Calculated properties

In the lab, bulk Sr (fcc, Fm-3m) shows a band gap of 0 eV (a metal, no gap).
Q: What does PBEsol+D3(BJ) give for the (111) surface plane of bcc strontium (film thickness 10.8 Å)?
A: The calculated bandgap energy is 0.00 eV.

Q: What does HSE06 give for the (010) surface plane of monoclinic Hf2Ta3Si4 in P2_1/c, no. 14 (film thickness 10.2 Å)?
A: The calculated bandgap energy is 0.00 eV.